loellingite FeAs₂ (010), 15.0 Å thick film; PBE; work function: 4.94 eV
VMoN2 (P-6m2), (11-20) surface, 6.9 Å film; optB88-vdW; work function: 4.28 eV
Ba2PdO3, (100) film, about 10 Å thick, with Ca for the outermost Ba; r2SCAN; work function: 3.37 eV
Sc₂Al (101̄0) (P6₃/mmc), 12.7 Å thick film; PBE; work function: 3.70 eV